r²SCAN gives trigonal BaRuTeO6 (space group P312) (600 K) a phonon frequency at 50% of cumulative κ_lat (grain size 100 nm) of 67 cm^-1 and a phonon frequency at 90% of cumulative κ_lat (grain size 100 nm) of 260 cm^-1.
r2SCAN+rVV10 predicts that orthorhombic barium erbium selenide BaEr2Se4 (space group Pnma) (600 K) has a phonon frequency at 50% of cumulative κ_lat (grain size 100 nm) of 45 cm^-1 and a phonon frequency at 90% of cumulative κ_lat (grain size 100 nm) of 98 cm^-1.
r²SCAN predicts that trigonal Ba2H3Br (space group P-3m1) (300 K) has a phonon frequency at 50% of cumulative κ_lat (grain size 100 nm) of 60 cm^-1 and a phonon frequency at 90% of cumulative κ_lat (grain size 100 nm) of 97 cm^-1.
r2SCAN+U predicts that Y2CoMnO6 (space group P21/c) (at 600 K) has a phonon frequency at 50% of cumulative κ_lat (grain size 100 nm) of 85 cm^-1 and a phonon frequency at 90% of cumulative κ_lat (grain size 100 nm) of 280 cm^-1.
r2SCAN+rVV10 gives orthorhombic RuOCl2 (space group Immm) (600 K) (remark: These force constants put the top of the spectrum at 860 cm⁻¹, where frozen waves give 912, so the fit is doubtful) a phonon frequency at 50% of cumulative κ_lat (grain size 100 nm) of 115 cm^-1 and a phonon frequency at 90% of cumulative κ_lat (grain size 100 nm) of 369 cm^-1.
r²SCAN gives Ca6VN5 (space group P63/mcm) (at 300 K) a phonon frequency at 50% of cumulative κ_lat (grain size 100 nm) of 86 cm^-1 and a phonon frequency at 90% of cumulative κ_lat (grain size 100 nm) of 229 cm^-1.
r2SCAN+rVV10 predicts that rhombohedral AcHICl (space group R3m) (600 K) has a phonon frequency at 50% of cumulative κ_lat (grain size 100 nm) of 45 cm^-1 and a phonon frequency at 90% of cumulative κ_lat (grain size 100 nm) of 90 cm^-1.
r2SCAN+U predicts that ZrWO4 (space group I41/amd) (at 300 K) has a phonon frequency at 50% of cumulative κ_lat (grain size 100 nm) of 145 cm^-1 and a phonon frequency at 90% of cumulative κ_lat (grain size 100 nm) of 420 cm^-1.
r2SCAN+U predicts that monoclinic manganese vanadium oxide Mn2V3O8 (space group C2/m) (300 K) has a phonon frequency at 50% of cumulative κ_lat (grain size 100 nm) of 84 cm^-1 and a phonon frequency at 90% of cumulative κ_lat (grain size 100 nm) of 260 cm^-1.
r2SCAN+rVV10 gives Zn2GaCr3Te8 (space group R-3m) (at 300 K) a phonon frequency at 50% of cumulative κ_lat (grain size 100 nm) of 46 cm^-1 and a phonon frequency at 90% of cumulative κ_lat (grain size 100 nm) of 98 cm^-1.
r²SCAN predicts that hexagonal Sc2(TeO3)3 (space group P63/m) (300 K) has a phonon frequency at 50% of cumulative κ_lat (grain size 100 nm) of 36 cm^-1 and a phonon frequency at 90% of cumulative κ_lat (grain size 100 nm) of 164 cm^-1.
r2SCAN+U gives PdF2-type CoF2 (600 K) a phonon frequency at 50% of cumulative κ_lat (grain size 100 nm) of 94 cm^-1 and a phonon frequency at 90% of cumulative κ_lat (grain size 100 nm) of 231 cm^-1.
r²SCAN predicts that monoclinic LaSbO4 (space group C2/c) (300 K) has a phonon frequency at 50% of cumulative κ_lat (grain size 100 nm) of 82 cm^-1 and a phonon frequency at 90% of cumulative κ_lat (grain size 100 nm) of 290 cm^-1.
r2SCAN+U gives Cr2O(PO4) (space group C2/c) (at 600 K) a phonon frequency at 50% of cumulative κ_lat (grain size 100 nm) of 125 cm^-1 and a phonon frequency at 90% of cumulative κ_lat (grain size 100 nm) of 347 cm^-1.
r²SCAN gives monoclinic calcium magnesium sulfide CaMg5S6 (space group C2/m) (300 K) a phonon frequency at 50% of cumulative κ_lat (grain size 100 nm) of 119 cm^-1 and a phonon frequency at 90% of cumulative κ_lat (grain size 100 nm) of 251 cm^-1.
r²SCAN predicts that tetragonal CdIn2GeN4 (space group I-42m) (300 K) has a phonon frequency at 50% of cumulative κ_lat (grain size 100 nm) of 86 cm^-1 and a phonon frequency at 90% of cumulative κ_lat (grain size 100 nm) of 168 cm^-1.
r²SCAN predicts that tetragonal Li2AgSbS4 (space group I-4) (300 K) has a phonon frequency at 50% of cumulative κ_lat (grain size 100 nm) of 31 cm^-1 and a phonon frequency at 90% of cumulative κ_lat (grain size 100 nm) of 124 cm^-1.
r²SCAN gives MgCr5S8 (space group I-4m2) (at 300 K) a phonon frequency at 50% of cumulative κ_lat (grain size 100 nm) of 80 cm^-1 and a phonon frequency at 90% of cumulative κ_lat (grain size 100 nm) of 197 cm^-1.
r2SCAN+rVV10 predicts that monoclinic lithium barium aluminum sulfide LiBa2AlS4 (space group P21/m) (300 K) has a phonon frequency at 50% of cumulative κ_lat (grain size 100 nm) of 51 cm^-1 and a phonon frequency at 90% of cumulative κ_lat (grain size 100 nm) of 252 cm^-1.
r2SCAN+U gives monoclinic lanthanum iron gallium oxide La2FeGaO6 (space group P21/c) (600 K) a phonon frequency at 50% of cumulative κ_lat (grain size 100 nm) of 65 cm^-1 and a phonon frequency at 90% of cumulative κ_lat (grain size 100 nm) of 339 cm^-1.
r²SCAN gives hexagonal La3WO6(BO3) (space group P63) (600 K) a phonon frequency at 50% of cumulative κ_lat (grain size 100 nm) of 60 cm^-1 and a phonon frequency at 90% of cumulative κ_lat (grain size 100 nm) of 451 cm^-1.
r²SCAN gives Ti2FePtSb2 (space group I-42d) (at 300 K) a phonon frequency at 50% of cumulative κ_lat (grain size 100 nm) of 71 cm^-1 and a phonon frequency at 90% of cumulative κ_lat (grain size 100 nm) of 176 cm^-1.
r²SCAN gives triclinic Gd2MoO3(SeO3)3 (space group P-1) (600 K) a phonon frequency at 50% of cumulative κ_lat (grain size 100 nm) of 48 cm^-1 and a phonon frequency at 90% of cumulative κ_lat (grain size 100 nm) of 139 cm^-1.
r²SCAN gives primitive-mixed CuAu Cu2ZnSnS4 (300 K) a phonon frequency at 50% of cumulative κ_lat (grain size 100 nm) of 56 cm^-1 and a phonon frequency at 90% of cumulative κ_lat (grain size 100 nm) of 110 cm^-1.
r²SCAN gives ZnTiN2 (space group Pna21) (at 300 K) a phonon frequency at 50% of cumulative κ_lat (grain size 100 nm) of 91 cm^-1 and a phonon frequency at 90% of cumulative κ_lat (grain size 100 nm) of 198 cm^-1.
r²SCAN predicts that trigonal magnesium tantalum oxide Mg3Ta6O11 (space group P-3m1) (600 K) has a phonon frequency at 50% of cumulative κ_lat (grain size 100 nm) of 74 cm^-1 and a phonon frequency at 90% of cumulative κ_lat (grain size 100 nm) of 217 cm^-1.
r2SCAN+rVV10 gives tetragonal copper indium telluride CuIn5Te8 (space group P-42m) (600 K) a phonon frequency at 50% of cumulative κ_lat (grain size 100 nm) of 30 cm^-1 and a phonon frequency at 90% of cumulative κ_lat (grain size 100 nm) of 56 cm^-1.
r²SCAN gives triclinic Ca3C3Se (space group P1) (300 K) a phonon frequency at 50% of cumulative κ_lat (grain size 100 nm) of 74 cm^-1 and a phonon frequency at 90% of cumulative κ_lat (grain size 100 nm) of 206 cm^-1.
r²SCAN predicts that trigonal Rb2Al2Sb2O7 (space group P-3m1) (600 K) has a phonon frequency at 50% of cumulative κ_lat (grain size 100 nm) of 57 cm^-1 and a phonon frequency at 90% of cumulative κ_lat (grain size 100 nm) of 272 cm^-1.
r2SCAN+U predicts that Co3Cr4(PO4)6 (space group P-1) (at 600 K) has a phonon frequency at 50% of cumulative κ_lat (grain size 100 nm) of 77 cm^-1 and a phonon frequency at 90% of cumulative κ_lat (grain size 100 nm) of 265 cm^-1.
r²SCAN gives rhombohedral Sr6CaSn(BO3)6 (space group R-3) (600 K) a phonon frequency at 50% of cumulative κ_lat (grain size 100 nm) of 53 cm^-1 and a phonon frequency at 90% of cumulative κ_lat (grain size 100 nm) of 216 cm^-1.
r2SCAN+rVV10 predicts that orthorhombic CsHoSiS4 (space group P212121) (600 K) has a phonon frequency at 50% of cumulative κ_lat (grain size 100 nm) of 42 cm^-1 and a phonon frequency at 90% of cumulative κ_lat (grain size 100 nm) of 166 cm^-1.